Calculated properties

amorphous In-Zn oxide (In:Zn = 1:1), Zn atom (bonded to 4 O; 2.53 Å from the defect) at an O vacancy holding two H (charge 0; as two H on metals; the missing O was bonded to 3 In; nearest metals In at 1.9 Å, In at 2.3 Å, In at 2.4 Å, Zn at 3.2 Å and Zn at 3.3 Å)
functional: DFT (r2SCAN)
remark: not checked against measurements; a learned potential made the glass; includes a lasting rearrangement of the glass; with the core hole its sign may differ
initial-state Zn 1s core-level shift (CLS) from the mean Zn binding energy in the defect-free film: 0.12 eV
initial-state Zn 1s core-level binding energy shift relative to the same atom in the defect-free structure: -0.13 eV

amorphous In-Ga-Zn-O (In:Ga:Zn = 2:1:3), Zn atom (bonded to 4 O; 3.22 Å from the defect) at interstitial H (charge +1; as a hydroxyl; nearest metals Zn at 2.4 Å, Zn at 2.5 Å, Zn at 2.6 Å, Ga at 2.9 Å and Zn at 3.2 Å)
functional: DFT (r2SCAN)
remark: not checked against measurements; a learned potential made the glass; includes a lasting rearrangement of the glass; without the cell's charged background, about 0.2 eV higher per unit of positive charge; with the core hole its sign may differ
initial-state Zn 1s core-level shift (CLS) from the mean Zn binding energy in the defect-free film: 0.27 eV
initial-state Zn 1s core-level binding energy shift relative to the same atom in the defect-free structure: 0.01 eV

Ga-Zn-O in the amorphous phase (Ga:Zn at. ratio 1:5), Zn atom (bonded to 4 O; 3.90 Å from the defect) at interstitial H (charge -1; as H on metal; nearest metals Zn at 1.6 Å, Zn at 1.7 Å, Zn at 2.4 Å, Zn at 2.4 Å and Zn at 3.0 Å)
functional: DFT (r2SCAN)
remark: not checked against measurements; a learned potential made the glass; usually not the lowest form at this charge; without the cell's charged background, about 0.2 eV higher per unit of positive charge; with the core hole its sign may differ
initial-state Zn 1s core-level shift (CLS) from the mean Zn binding energy in the defect-free film: -0.26 eV
initial-state Zn 1s core-level binding energy shift relative to the same atom in the defect-free structure: -0.13 eV

amorphous In-Ga-Zn-O (In:Ga:Zn = 1:1:2), Zn atom (bonded to 3 O; to 4 O without the defect; 2.18 Å from the defect) at an O vacancy holding one H (charge -1; as H on metal; the missing O was bonded to 1 In, 1 Ga and 2 Zn; nearest metals In at 1.7 Å, Zn at 2.1 Å, Zn at 2.2 Å, Ga at 2.6 Å and Ga at 3.5 Å)
functional: DFT (r2SCAN)
remark: not checked against measurements; a learned potential made the glass; metals trap two of the electrons, and in HSE06 such forms are almost never as stable as charge +1; without the cell's charged background, about 0.2 eV higher per unit of positive charge; with the core hole its sign may differ
initial-state Zn 1s core-level shift (CLS) from the mean Zn binding energy in the defect-free film: 0.61 eV
initial-state Zn 1s core-level binding energy shift relative to the same atom in the defect-free structure: 0.44 eV

amorphous In-Ga-Zn-O (In:Ga:Zn = 1:1:4), Zn atom (bonded to 5 O; 3.80 Å from the defect) at interstitial H (charge -1; as a hydroxyl; nearest metals Zn at 2.5 Å, Zn at 2.5 Å, Zn at 2.5 Å, Zn at 2.8 Å and Ga at 3.2 Å)
functional: DFT (r2SCAN)
remark: not checked against measurements; a learned potential made the glass; it may ionize in a larger cell; metals trap two of the electrons, and in HSE06 such forms are almost never as stable as charge +1; without the cell's charged background, about 0.2 eV higher per unit of positive charge; with the core hole its sign may differ
initial-state Zn 1s core-level shift (CLS) from the mean Zn binding energy in the defect-free film: -0.28 eV
initial-state Zn 1s core-level binding energy shift relative to the same atom in the defect-free structure: 0.00 eV

amorphous In-Ga-Zn-O (In:Ga:Zn = 1:3:6), Zn atom (bonded to 4 O; 3.59 Å from the defect) at an O vacancy holding one H (charge -1; as H on metal; the missing O was bonded to 1 Ga and 2 Zn; nearest metals Ga at 1.8 Å, Zn at 1.9 Å, Zn at 2.5 Å, Ga at 2.9 Å and Zn at 3.4 Å)
functional: DFT (r2SCAN)
remark: not checked against measurements; a learned potential made the glass; it may ionize in a larger cell; metals trap two of the electrons, and in HSE06 such forms are almost never as stable as charge +1; without the cell's charged background, about 0.2 eV higher per unit of positive charge; with the core hole its sign may differ
initial-state Zn 1s core-level shift (CLS) from the mean Zn binding energy in the defect-free film: 0.27 eV
initial-state Zn 1s core-level binding energy shift relative to the same atom in the defect-free structure: -0.08 eV

amorphous In-Ga-Zn-O (In:Ga:Zn = 1:4:1), Zn atom (bonded to 5 O; 3.44 Å from the defect) at an O vacancy holding one H (charge +1; as H on metal; the missing O was bonded to 2 Ga and 1 Zn; nearest metals Ga at 1.9 Å, Ga at 1.9 Å, Zn at 2.3 Å, Zn at 3.6 Å and Zn at 3.7 Å)
functional: DFT (r2SCAN)
remark: not checked against measurements; a learned potential made the glass; without the cell's charged background, about 0.2 eV higher per unit of positive charge; with the core hole its sign may differ
initial-state Zn 1s core-level shift (CLS) from the mean Zn binding energy in the defect-free film: 0.17 eV
initial-state Zn 1s core-level binding energy shift relative to the same atom in the defect-free structure: -0.02 eV

In-Zn-O in the amorphous phase (In:Zn at. ratio 1:3), Zn atom (bonded to 4 O; 3.99 Å from the defect) (the lower in shift of 2 such) at an O vacancy with one H 3.9 Å away (charge -1; as H on metal; the missing O was bonded to 1 In and 3 Zn; the metals nearest to the vacant site are Zn at 1.5 Å, Zn at 1.7 Å, Zn at 1.8 Å, Zn at 2.6 Å and Zn at 2.9 Å)
functional: DFT (r2SCAN)
remark: not checked against measurements; a learned potential made the glass; metals trap two of the electrons, and in HSE06 such forms are almost never as stable as charge +1; without the cell's charged background, about 0.2 eV higher per unit of positive charge; with the core hole its sign may differ
initial-state Zn 1s core-level shift (CLS) from the mean Zn binding energy in the defect-free film: -0.14 eV
initial-state Zn 1s core-level binding energy shift relative to the same atom in the defect-free structure: 0.09 eV

amorphous In-Zn oxide (In:Zn = 2:1), Zn atom (bonded to 4 O; 3.20 Å from the defect) at an O vacancy with one H 2.8 Å away (charge -1; as H on metal; the missing O was bonded to 3 In; the metals nearest to the vacant site are In at 1.4 Å, Zn at 2.0 Å, Zn at 2.4 Å, In at 2.5 Å and Zn at 3.2 Å)
functional: DFT (r2SCAN)
remark: not checked against measurements; a learned potential made the glass; the structure isn't a minimum in HSE06; it may ionize in a larger cell; metals trap two of the electrons, and in HSE06 such forms are almost never as stable as charge +1; without the cell's charged background, about 0.2 eV higher per unit of positive charge; with the core hole its sign may differ
initial-state Zn 1s core-level shift (CLS) from the mean Zn binding energy in the defect-free film: 0.20 eV
initial-state Zn 1s core-level binding energy shift relative to the same atom in the defect-free structure: 0.08 eV

In-Zn-O in the amorphous phase (In:Zn at. ratio 1:5), Zn atom (bonded to 4 O; 2.37 Å from the defect) at interstitial H (charge -1; as a hydroxyl; nearest metals Zn at 2.4 Å, Zn at 2.4 Å, Zn at 2.7 Å, Zn at 2.7 Å and Zn at 3.0 Å)
functional: DFT (r2SCAN)
remark: not checked against measurements; a learned potential made the glass; it may ionize in a larger cell; metals trap two of the electrons, and in HSE06 such forms are almost never as stable as charge +1; includes a lasting rearrangement of the glass; without the cell's charged background, about 0.2 eV higher per unit of positive charge; with the core hole its sign may differ
initial-state Zn 1s core-level shift (CLS) from the mean Zn binding energy in the defect-free film: -0.02 eV
initial-state Zn 1s core-level binding energy shift relative to the same atom in the defect-free structure: -0.10 eV

In-Zn-O in the amorphous phase (In:Zn at. ratio 1:2), Zn atom (bonded to 4 O; 2.34 Å from the defect) at interstitial H (charge +1; as a hydroxyl; nearest metals Zn at 2.3 Å, Zn at 2.4 Å, In at 2.5 Å, Zn at 2.5 Å and Zn at 2.6 Å)
functional: DFT (r2SCAN)
remark: not checked against measurements; a learned potential made the glass; without the cell's charged background, about 0.2 eV higher per unit of positive charge; with the core hole its sign may differ
initial-state Zn 1s core-level shift (CLS) from the mean Zn binding energy in the defect-free film: -0.11 eV
initial-state Zn 1s core-level binding energy shift relative to the same atom in the defect-free structure: 0.17 eV

a-InGaZnO<sub>4</sub> cooled at a rate of 270 × 10¹² K/s, Zn atom (bonded to 5 O; to 4 O without the defect; 3.53 Å from the defect) at an O vacancy (charge +2; the missing O was bonded to 1 In, 1 Ga and 1 Zn; nearest metals Zn at 1.9 Å, In at 2.2 Å, Zn at 2.5 Å, Ga at 3.1 Å and Zn at 3.4 Å)
functional: DFT (r2SCAN)
remark: not checked against measurements; a learned potential made the glass; includes a lasting rearrangement of the glass; without the cell's charged background, about 0.2 eV higher per unit of positive charge; with the core hole its sign may differ
initial-state Zn 1s core-level shift (CLS) from the mean Zn binding energy in the defect-free film: -0.21 eV
initial-state Zn 1s core-level binding energy shift relative to the same atom in the defect-free structure: -0.53 eV

amorphous In-Ga-Zn oxide (In:Ga:Zn = 2:3:1), Zn atom (bonded to 3 O and 1 H; to 4 O without the defect; 1.66 Å from the defect) at an O vacancy holding one H (charge -1; as H on metal; the missing O was bonded to 1 In, 1 Ga and 2 Zn; nearest metals Zn at 1.8 Å, Zn at 1.9 Å, Ga at 2.1 Å, In at 2.4 Å and In at 3.4 Å)
functional: DFT (r2SCAN)
remark: not checked against measurements; a learned potential made the glass; metals trap two of the electrons, and in HSE06 such forms are almost never as stable as charge +1; without the cell's charged background, about 0.2 eV higher per unit of positive charge; with the core hole its sign may differ
initial-state Zn 1s core-level shift (CLS) from the mean Zn binding energy in the defect-free film: 0.62 eV
initial-state Zn 1s core-level binding energy shift relative to the same atom in the defect-free structure: 0.76 eV

Ga-Zn-O in the amorphous phase (Ga:Zn at. ratio 1:2), Zn atom (bonded to 5 O; 2.35 Å from the defect) at interstitial H (charge -1; as a hydroxyl; nearest metals Zn at 2.2 Å, Zn at 2.4 Å, Zn at 2.4 Å, Zn at 2.4 Å and Zn at 2.7 Å)
functional: DFT (r2SCAN)
remark: not checked against measurements; a learned potential made the glass; metals trap two of the electrons, and in HSE06 such forms are almost never as stable as charge +1; includes a lasting rearrangement of the glass; without the cell's charged background, about 0.2 eV higher per unit of positive charge; with the core hole its sign may differ
initial-state Zn 1s core-level shift (CLS) from the mean Zn binding energy in the defect-free film: 0.02 eV
initial-state Zn 1s core-level binding energy shift relative to the same atom in the defect-free structure: 0.24 eV

amorphous In-Ga-Zn-O (In:Ga:Zn = 2:1:2), Zn atom (bonded to 4 O; 2.32 Å from the defect) at an O vacancy (charge 0; the missing O was bonded to 1 In and 3 Zn; nearest metals Zn at 1.5 Å, In at 1.9 Å, Zn at 2.3 Å, Zn at 2.5 Å and Zn at 3.7 Å)
functional: DFT (r2SCAN)
remark: not checked against measurements; a learned potential made the glass; with the core hole its sign may differ
initial-state Zn 1s core-level shift (CLS) from the mean Zn binding energy in the defect-free film: 0.44 eV
initial-state Zn 1s core-level binding energy shift relative to the same atom in the defect-free structure: -0.08 eV

amorphous In-Ga-Zn-O (In:Ga:Zn = 1:2:1), Zn atom (bonded to 5 O; to 4 O without the defect; 2.63 Å from the defect) at interstitial H (charge +1; as a hydroxyl; nearest metals Ga at 2.4 Å, Ga at 2.4 Å, Zn at 2.6 Å, Zn at 2.7 Å and In at 2.8 Å)
functional: DFT (r2SCAN)
remark: not checked against measurements; a learned potential made the glass; without the cell's charged background, about 0.2 eV higher per unit of positive charge; with the core hole its sign may differ
initial-state Zn 1s core-level shift (CLS) from the mean Zn binding energy in the defect-free film: 0.02 eV
initial-state Zn 1s core-level binding energy shift relative to the same atom in the defect-free structure: 0.06 eV

Ga-Zn-O in the amorphous phase (Ga:Zn at. ratio 1:1), Zn atom (bonded to 4 O; 2.61 Å from the defect) at interstitial H (charge +1; as a hydroxyl; nearest metals Ga at 2.4 Å, Zn at 2.6 Å, Zn at 2.6 Å, Ga at 2.6 Å and Zn at 2.7 Å)
functional: DFT (r2SCAN)
remark: not checked against measurements; a learned potential made the glass; without the cell's charged background, about 0.2 eV higher per unit of positive charge; with the core hole its sign may differ
initial-state Zn 1s core-level shift (CLS) from the mean Zn binding energy in the defect-free film: 0.16 eV
initial-state Zn 1s core-level binding energy shift relative to the same atom in the defect-free structure: 0.24 eV

amorphous In-Ga-Zn-O (In:Ga:Zn = 5:1:3), Zn atom (bonded to 4 O; 2.74 Å from the defect) at interstitial H (charge -1; as a hydroxyl; nearest metals Zn at 2.3 Å, Zn at 2.4 Å, In at 2.5 Å, Zn at 2.7 Å and Ga at 2.8 Å)
functional: DFT (r2SCAN)
remark: not checked against measurements; a learned potential made the glass; the structure isn't a minimum in HSE06; it may ionize in a larger cell; metals trap two of the electrons, and in HSE06 such forms are almost never as stable as charge +1; includes a lasting rearrangement of the glass; without the cell's charged background, about 0.2 eV higher per unit of positive charge; with the core hole its sign may differ
initial-state Zn 1s core-level shift (CLS) from the mean Zn binding energy in the defect-free film: 0.03 eV
initial-state Zn 1s core-level binding energy shift relative to the same atom in the defect-free structure: -0.31 eV

In-Zn-O in the amorphous phase (In:Zn at. ratio 5:1), Zn atom (neighbours O at 1.91, 1.91, 2.04 and 2.09 Å; nearest metal Zn at 2.68 Å), pristine, quenched model 3
functional: DFT (r2SCAN)
remark: not checked against measurements; a learned potential made the glass
initial-state Zn 1s core-level shift (CLS) from the mean Zn binding energy in the defect-free film: -0.07 eV